Simulation summary

Within r²SCAN, MgGa₂Te₄ (Ama2) is found to have an onset of strong absorption (10 per μm) of 2.108 eV, a reflectance at 589 nm of 30.89 %, a refractive index at 589 nm of 3.435, an extinction coefficient at 589 nm of 0.462, a refractive index at 193 nm of 1.612 and an extinction coefficient at 193 nm of 2.208.